DFT results

Within r2SCAN, AlMoVGe₃ (C2) is found to have a bulk modulus of 147 GPa.